Calculated properties

21R-silicon carbide (R3m), (0001)-plane biaxial strain: +0.8% by vdW-DF-C09 -> computed band gap 1.8 eV; vs experiment: unstrained SiC (21R, R3m): band gap = 2.86 eV (4.2 K, indirect, exciton gap (exciton binding energy not added))